Calculated properties

## vacant O site near the boundary between non-crystalline HfO₂ and non-crystalline SiO₂ (model 2), 5.4 Å into the amorphous HfO2 from interface 1, total charge 0, reaction: among the atoms of the O vacancy + H2, a step that breaks Hf-H, Hf-H, Hf-H and Hf-O and forms Hf-H, Hf-H, Hf-O, Hf-H and Hf-O
RPBE results
remark: one path at one site in one model; a more direct path may be much lower; not checked against measurements
E_TS − E(site⁰) − E(H₂, gas): 0.03 eV